Simulation summary

| crystal | symmetry | method | remark | result |
|---|---|---|---|---|
| film of VIr3(110) on GdScO3(100) | - | r2SCAN+rVV10 | this method failed a lab check: work of separation | work of separation (WoS) 2.59 J m-2 |
| I41/amd Sn(110) on Fd-3m MgCu2(111) | - | r2SCAN+rVV10 | - | work of separation (WoS) 2.24 J m-2; closest atomic contact across the interface 2.57 Å; V_CPD -0.0351 eV |
| SnSe2/Bi2Se3 bilayer | - | r2SCAN+rVV10 with HSE06 band edges | this method failed a lab check: barrier for holes | valence band discontinuity ΔEv (positive if higher in Bi2Se3) 0.174 eV |
| monoclinic Hf2TiN2 | C2/m | r²SCAN | - | compression modulus 218 GPa |